Computed values

Ga vacancy near the amorphous SiO2/amorphous InGaZnO4 interface, 2.6 Å into the amorphous InGaZnO4 from interface 1
functional: hybrid DFT (HSE06)
remark: one site in one model; shallow levels aren't counted; the defect moves or rebonds away from this site; includes a wider rearrangement of the stack
stable charge with the Fermi level at the VBM of amorphous InGaZnO4: 3 e
stable charge with the Fermi level at the CBM of amorphous InGaZnO4: -3 e